First-principles data

At the PET-OMAD-S (machine-learned potential) level, K₂GaBO₄ (space group F4̄3m) (7.5 GPa) shows a lowest optical phonon at the zone centre (negative if imaginary) of -241.5 cm⁻¹.